DFT results

S3 Se5 Sn4 [Pm]
functional: rev-vdW-DF2
harmonic average of the effective mass of holes over crystal directions: 0.573 m_0

Ca1 H4 K2 [I4/mmm]
functional: MS-B86bl
formation energy per atom: -0.3 eV per atom